Calculated properties

compound, space group, system, theory, energy in RPBE above the mixture of its competing phases [meV per atom]
TiRu3Be8, P3m1, compare: mixture, RPBE against the same mixture relaxed again, 35
Hf5 Os4 Ta1, "P4/mmm, No. 123", compare: mixture, RPBE against the same mixture relaxed again, 40